Simulation summary

* the gas-phase dissociative ionization e⁻ + SbCl3(SMe2) → SbCl2(SMe2) + Cl⁺ + 2 e⁻: r2SCAN-D4//ωB97X-D3(BJ) (remark: not checked against measurements) thermochemical threshold energy at 0 K 16.48 eV
* initially bare diamond(100), with symmetric dimers (2×1), after adsorbing 11.9 HF per nm², removal of one surface atom as CF4(g), 1.01 nm² cell: RPBE//r2SCAN+rVV10 (remark: not checked against measurements; an upper bound; r2SCAN+rVV10's magnetism here may be an artefact) removal energy (at the easiest site found, with any ligands taken from the surface) 5.14 eV